Formula & Space group & Method & Remark & ΔEf [eV atom⁻¹] & measured \\
\hline
trigonal VRe2S4Te2 & P3m1, No. 156 & r²SCAN+D3(BJ) & - & -0.34 & - \\
Fe9Al2Ge & P-3m1 & MACE-MPA-0 (machine-learned potential) & - & -0.14 & - \\
monoclinic TaRbCl6 & C2/m, No. 12 & vdW-DF-C09 & - & -1.85 & TaRbCl6 (phase not stated): formation enthalpy -1363.9 kJ/mol (single crystal, 298 K) \\
tetragonal BiSO & I4/mmm, No. 139 & DFT (PBEsol) & - & -0.88 & - \\
hexagonal SnInCu2Ni2 & P-6m2, No. 187 & rSCAN & doubtful: it includes the strain energy of another functional's geometry & -0.04 & - \\
Pt3Ag & Pmm2 & WC & - & 0.06 & - \\
AlB4N3P2 & Fmm2 & r2SCAN meta-GGA & doubtful: it includes the strain energy of another functional's geometry & -0.43 & - \\
monoclinic NbTe2 & C2/m & r²SCAN+D3(BJ) & - & -0.54 & - \\
tetragonal SnAuIn & I4/mmm, No. 139 & r2SCAN meta-GGA & - & -0.03 & - \\
trigonal TiPt4SSe9 & P3m1, No. 156 & HSE06 hybrid DFT & doubtful: it includes the strain energy of another functional's geometry & -0.61 & - \\
orthorhombic C4H3IN2 & Pnma, No. 62 & PET-MAD-S 1.6+D3(BJ) (machine-learned potential) & - & 0.05 & - \\
tetragonal Os2PuGe2 & I4/mmm, No. 139 & optB86b-vdW & doubtful: it includes the strain energy of another functional's geometry & -0.25 & - \\
tetragonal SiO2 & I4_1/amd, No. 141 & r²SCAN+D3(BJ) & doubtful: it includes the strain energy of another functional's geometry & -2.78 & SiO2 (low quartz (α-quartz), P3121): formation enthalpy -910.9 kJ/mol (298 K) \\
orthorhombic H5AsCl2 & Imm2, No. 44 & PBEsol+D3 & - & -0.40 & - \\
Ga2S2ClI & Pmm2 & r²SCAN+rVV10 & - & -0.83 & - \\
trigonal ordered Hf1.5Zr0.5BiAs & P3m1, No. 156 & optB88-vdW & - & -0.68 & - \\